Calculated properties

gas-phase reaction SiH3N(CH3)2 + PH3 → PH2SiH3 + HN(CH3)2 | transition-state theory with Eckart tunneling on ωB97M-V//ωB97X-D3(BJ) (remark: this method missed its lab check on rates) | common logarithm of the limiting high-pressure reaction probability per collision at 100 °C: -23.4 | common logarithm of the limiting high-pressure reaction probability per collision at 200 °C: -19.4 | common logarithm of the limiting high-pressure reaction probability per collision at 300 °C: -16.8 | common logarithm of the limiting high-pressure reaction probability per collision at 400 °C: -14.9
amorphous InGaZnO4 with 6.9 OH per nm², band of the skeletal bend at C bonded to three C and N (mixed with the rock of CH3 bonded to C; the highest in wavenumber of 3 such; one mode per cell) at the reacting site before the step O-SiH2(NHtBu)* + H2O → O-SiH2(OH)* + tBuNH2 (earlier: SiH2(NHtBu)2 binds at O-H and loses NHtBu as tBuNH2), 1.2 nm² cell | r²SCAN+rVV10 (remark: not checked against measurements; one small patch, and a learned potential made the glass) | per-cell infrared absorption intensity for light polarized normal to the surface: 0.0 km/mol
Mn diffusion along the coincidence interface of Cu(111) with C-terminated 3C-SiC(-1-1-1), matched at 13:9 surface cells, rotated by 13.9°, SiC strained by -1.4% and -1.4% | r2SCAN (remark: this method missed its lab check; an idealized interface) | energy change on segregation from the lowest-energy site in bulk Cu (negative if energetically favourable): -0.72 eV
Be at an Ta site in a-Ta4N5, mean over sites | PBEsol on r²SCAN geometries (remark: not checked against measurements; a learned potential made the glass) | substitutional formation energy referenced to bulk Be and bulk Ta: 0.78 eV
SiMe3Cl adsorbed on bare Ge(111), with adatoms and rest atoms (2×2), coverage 0.60 per nm², intact | rev-vdW-DF2//r²SCAN+rVV10 (remark: the same calculation in r2SCAN+rVV10 missed its lab check) | adsorbate binding energy Eb (more negative = stronger binding): -0.42 eV
a regular Si-O bond near the interface of amorphous HfO2 on amorphous SiO2, 1.3 Å into the amorphous SiO2 from interface 1, total charge 0, reaction: among the atoms of Si-O + NH3, a step that breaks Hf-O, Hf-O, Si-O, Si-N and N-H and forms Si-N and O-H | r2SCAN (remark: one path at one site in one model; a more direct path may be much lower; may include a change elsewhere in the stack; not checked against measurements) | activation barrier in the forward direction: 1.50 eV | ETS − EFS: 1.03 eV
diamond(100)-(2×1), with one H on each dimer atom, etch step (*C)2(*CH)CH + NF2(g) → (*C)2(*CH)C• + NHF2(g) (NF2• taking H), 1.01 nm² cell | HSE06-D3(BJ)//r²SCAN+rVV10 with a CCSD(T) cluster correction (remark: this method missed its lab check on barriers; semilocal DFT tends to lower or remove radicals' barriers; the product is barely a minimum) | reverse barrier from the adsorbed products: 0.07 eV
a-In-Zn-O (cation ratio In:Zn = 1:5), Zn atom (bonded to 4 O; 3.78 Å from the defect) at an O vacancy holding one H (charge -1; as H on metal; the missing O was bonded to 1 In and 3 Zn; nearest metals Zn at 1.6 Å, Zn at 1.9 Å, In at 2.1 Å, Zn at 2.5 Å and Zn at 3.1 Å) | LAK on r²SCAN geometries (remark: such values missed their lab check; a learned potential made the glass; it may ionize in a larger cell; metals trap two of the electrons, and in HSE06 such forms are almost never as stable as charge +1) | ⁶⁷Zn quadrupolar coupling constant C_Q: 16.8 MHz
O-vacancy defect near the interface between GeO2 and Ge(001), 2.7 Å into the amorphous GeO2 from interface 1, at a site bonded to 2 Ge | HSE06 (remark: one site in one model; a metastable level; includes a wider rearrangement of the stack; the carrier is trapped on other atoms nearby; its rebonding leaves an atom further out short of a bond; not converged with the cell's size; a charge may be bound only by the small cell; this method missed its lab check) | thermodynamic charge-state transition energy (-1/-2) from the top of the germanium valence band: 0.25 eV | trap level depth Ec − Et for the -1/-2 transition, relative to Ec of germanium: 0.41 eV | Et − Ev (-1/-2), a-GeO2: 3.72 eV | depth of the (-1/-2) defect level below the conduction band edge of amorphous GeO2: 1.46 eV
4H-SiC, F–F defect pair (F_i–F_C), on the quasi-cubic site of C, net spin 0 μB at charge +2 and 1 μB at charge +1 | DD-r²SCAN (remark: such values missed their lab check) | PL band width W(0 K) for electron capture by the +2 state: 0.28 eV | photoluminescence linewidth at 0 K for recombination of a valence-band hole with the defect in charge state +1: 0.29 eV
amorphous In2O3, O atom (of a hydroxyl; neighbours In at 2.14 Å (which has 5 O), In at 2.28 Å (5 O), In at 2.34 Å (6 O); H at 1.027 Å; 1.03 Å from the defect) at interstitial H (charge +1; as a hydroxyl; nearest metals In at 2.6 Å, In at 2.7 Å, In at 2.7 Å, In at 2.9 Å and In at 2.9 Å) | r²SCAN with a full core hole (remark: such values missed their lab check; a learned potential made the glass) | O K-edge XANES onset shift (same atom, with defect minus without): 1.64 eV | O K-edge XANES centroid shift (same atom, with defect minus without): 0.99 eV
the gas-phase oxidative addition Rh(EtCp) + PH3 → RhH(EtCp)(PH2) | ωB97X-D3(BJ) | interatomic distance of the former P–H bond in the product: 2.37 Å | Mayer bond order of the broken P-H bond in the product: 0.10 | length of the newly formed Rh–P bond in the product: 2.15 Å | Rh–P Mayer bond order in the product (new bond): 1.29 | length of the newly formed Rh–H bond in the product: 1.57 Å | Rh–H Mayer bond order in the product (new bond): 0.83
the gas-phase ligand exchange HfH3(CH3O) + AlH3 → HfH4 + AlH2(CH3O) | CCSD(T)//ωB97X-D3(BJ) (remark: not checked against measurements) | H(products) − H(reactants) at 298 K: 93.2 kJ mol⁻¹
m-ZrO2, Y–Cl defect pair (Y_Zr–Cl_O), charge -1, spin 1/2, on the O site with 3 Zr at a mean 2.09 Å, about C1 symmetry, nucleus: Zr with 7 O at 2.06 to 2.29 Å, 5.56 Å from the atom with the most spin | DD-PBE0 on HSE06 geometries (remark: hardly checked against measurements for such a metal; much of the isotropic part may be the PAW potential's error; the isotropic part is numerically unsure by about 3 MHz; the orbital term is left out, and may be large; the isotropic part lacks core polarization) | isotropic hyperfine parameter a for zirconium-91: -5.30 MHz
α-cristobalite SiO2(101) at a hydroxyl coverage of 4.9 nm⁻² (one OH per silanol Si), reaction O-SiHCl(OH)* + H2O → O-SiH(OH)2* + HCl (co-reactant's ligand exchange; following O-H* + SiHCl3 → O-SiHCl2* + HCl and then O-SiHCl2* + H2O → O-SiHCl(OH)* + HCl; the grafted Si is bonded to one O of the surface), 1.63 nm² cell | RPBE//r²SCAN+rVV10 (remark: r2SCAN+rVV10 missed its lab check on barriers; a higher saddle may lie on the way) | highest minimum-to-saddle barrier: 1.15 eV | ΔETS (vs. separated reactants): 0.78 eV | ΔE‡_rev, largest minimum-to-saddle increase: 0.88 eV
an O vacancy near the interface of Al2O3 on Al0.25Ga0.75N(0001), 1.7 Å into the amorphous Al2O3 from interface 2, the N face, (000-1), of Al0.25Ga0.75N against Al2O3, total charge +1, reaction: H in the O vacancy → the vacancy + H on a nearby anion | HISS (remark: one path at one site in one model; a higher saddle may be missing; not checked against measurements) | activation barrier in the forward direction: 3.26 eV
N2 on Mo(110) with 2.9 preadsorbed (CH3)3CN per nm², 1.75 nm² cell | RPBE//rev-vdW-DF2 (remark: the same calculation in rev-vdW-DF2 missed its lab check on clean surfaces; the clean surface's cell may differ in width) | change in adsorption energy relative to the clean surface (positive = weaker binding): 0.30 eV
La on Si's site with added H near the interface of nitrided SiO2 on the polar faces of 4H-SiC, 2.9 Å into the 4H-SiC from interface 1, the Si face, (0001), of 4H-SiC against nitrided SiO2 | HISS (remark: one site in one model; not checked against measurements) | energy of the passivation reaction with atoms taken from or returned to H2 molecules, for a Fermi level in the middle of the 4H-SiC band gap (negative when exothermic): 0.64 eV
gaseous MoO2Cl, name: chlorodioxomolybdenum | binary-encounter-Bethe (BEB) theory on G0W0 levels//ωB97X-D3(BJ) (remark: not checked against measurements) | Maxwellian-averaged ionization rate coefficient at an electron temperature of 2 eV: 1.6e-16 m³/s | Maxwellian-averaged ionization rate coefficient at an electron temperature of 3 eV: 1.6e-15 m³/s | Maxwellian-averaged ionization rate coefficient at an electron temperature of 5 eV: 1.2e-14 m³/s | Maxwellian-averaged ionization rate coefficient at an electron temperature of 10 eV: 6.7e-14 m³/s
GaN, Mn–Li defect pair (Mn_Ga–Li_Ga), charge -2, Cs symmetry, local vibrational mode: the 2nd highest of 8, in a phonon gap | HSE06 at r²SCAN's lattice (remark: its lab check passed, but had no case like this) | harmonic frequency: 514 cm⁻¹
amorphous phase of In-Ga-Zn-O with 1:3:2 cation stoichiometry, O atom (bonded to 2 Ga and 1 Zn; 3.53 Å from the defect) at an O vacancy (charge 0; the missing O was bonded to 1 In, 2 Ga and 1 Zn; nearest metals In at 1.6 Å, Ga at 2.0 Å, Zn at 2.1 Å, Ga at 2.2 Å and Zn at 3.6 Å) | LAK on r²SCAN geometries (remark: such values missed their lab check; a learned potential made the glass) | ¹⁷O C_Q: 5.44 MHz
intermediate in the aqueous cleavage of the Si-H bond of Si(OSiH3)(SiH3)2-H (a cluster model of silicon's native oxide) by water (helped by NH3), 3 further explicit waters, etchant at 1 mol/L, associative path; at this point: adduct | B3LYP-D4/C-PCM | r(Si–H_leaving): 1.484 Å
a-In-Zn-O (cation ratio In:Zn = 1:1), Zn atom (neighbours O at 1.88, 1.90 and 1.95 Å; nearest metal In at 3.02 Å; 4.5 Å from the defect) at an O vacancy holding one H (charge 0; as H on metal; the missing O was bonded to 3 In; nearest metals In at 2.0 Å, In at 2.3 Å, Zn at 2.8 Å, In at 2.8 Å and Zn at 3.2 Å) | HSE06 on r²SCAN geometries (remark: not checked against measurements; a learned potential made the glass; it may ionize in a larger cell; the isotropic part lacks core polarization; this form is never the stable one in HSE06) | isotropic ⁶⁷Zn hyperfine coupling constant: 39.8 MHz | ⁶⁷Zn hyperfine coupling Axx (smallest-magnitude principal value): 33.3 MHz | principal ⁶⁷Zn HFCC (middle in magnitude): 36.0 MHz | largest-magnitude principal component of the zinc-67 hyperfine interaction: 50.2 MHz
gas-phase dissociative ionization e⁻ + Co(CO)2(NO)(SMe2) → Co(CO)2(SMe2)⁺ + NO + 2 e⁻ | r²SCAN-D4//ωB97X-D3(BJ) (remark: not checked against measurements) | thermodynamic threshold (T = 0 K): 9.14 eV
CHCC* → CH* + C2* on the N-terminated ε-TaN(10-11) surface | optB88-vdW//rev-vdW-DF2 (remark: the same calculation in rev-vdW-DF2 missed its lab check) | reaction barrier measured from the adsorbed reactant: 1.31 eV
(0001)-oriented α-Al2O3 with its surface hydroxylated to 15.3 bridging OH per nm², surface O atom (bonded to H and 2 Al, and to Al of the adsorbate; donating 2 H bonds to O; 0.1 Å above the adsorbate-free surface's top heavy atom) beside intact adsorbed Al(OiPr)3, coverage 0.73 per nm² | r²SCAN ΔSCF on r²SCAN+rVV10 geometries (remark: its lab check passed, but had no case like this) | binding energy Eb of the oxygen 1s level with respect to the vacuum level of the surface without adsorbates (calibrated to one measured line): 536.76 eV | binding energy offset of the oxygen 1s photoemission peak from the substrate's own peak: 2.52 eV | initial-state component of the O 1s binding energy shift with respect to the substrate line: 1.96 eV | O 1s XPS shift due to final-state effects, measured from the substrate's own peak: 0.56 eV
RuCp2 adsorbed on AlN(10-10), with one NH2 on each top Al and one H on each top N, coverage 1.08 per nm², intact | r²SCAN+rVV10 | shortest nonbonded Ru···H distance between adsorbate Ru and surface H: 3.22 Å
(001) SnF4 surface, reaction Sn* + 4 F* + 3 H(Me2amd)(g) → Sn vacancy + SnF(Me2amd)3(g) + 3 HF(g) (Me2amd = N,N'-dimethylacetamidinate) at a top Sn atom (originally bonded to 6 F), 1.65 nm² cell | r²SCAN+rVV10 (remark: this method missed its lab check on which materials etch) | overall reaction energy, normalised to the number of atoms removed: 4.52 eV
SiH2Cl2* → SiH2Cl* + Cl* on F-precovered, Si-terminated TaSi2(10-12) (15.7 F/nm²), 1.53 nm² cell | harmonic transition-state theory on RPBE//rev-vdW-DF2 (remark: the surface itself rearranges; the layer rearranges into a lower form than its reference; it may split as it lands; the layer has a lower arrangement that the search missed; counts from the reactant's rearranged layer; the top may be too high, as its layer is in a higher form than the reactant's; the search may have missed a lower arrangement of the layer; may include a further rebuilding of the surface; the reactant is unbound in this method, so this means little) | log10 k_fwd (s⁻¹) at 200 °C: -28.0 | log10 k_fwd (s⁻¹) at 300 °C: -21.1 | log10 k_fwd (s⁻¹) at 400 °C: -16.2
dissociation of adsorbed Si2Cl6 into SiCl2SiCl3* and Cl* on Si-terminated NbSi2(10-12) bearing 6.5 CH3 per nm², 1.53 nm² cell | rev-vdW-DF2 (remark: this method missed its lab check on clean surfaces' barriers; the surface itself rearranges; the layer rearranges into a higher form than its reference, and a lower one may exist; may include a further rebuilding of the surface; any barrier to entering the layer is left out; no saddle, and the path may rise further) | maximum energy along the proposed reaction path, relative to the gas-phase reactant: 1.17 eV
O interstitial near the amorphous ZrO2/amorphous Al2O3 interface, 4.3 Å into the amorphous ZrO2 from interface 1, bonded to 1 O + 2 Zr at charge +2, bonded to 3 Zr at charge -2 | r2SCAN (remark: one site in one model; its depth differs with its charge; the same calculation in HSE06 missed its lab check) | effective electron correlation energy, U_eff, of the defect in charge state 0: 1.37 eV | effective electron correlation energy, U_eff, of the defect in charge state -1: -0.78 eV
single V atom adsorbed on the Cl-passivated Si(100)-2×1 surface with one Cl per dimer atom | rev-vdW-DF2 (remark: the same calculation in r2SCAN+rVV10 missed its lab check on barriers; the adatom is metastable, as it's lower once it enters or rearranges the surface; it may sink or react before it hops) | adatom migration barrier for hopping in the most favorable direction: 0.828 eV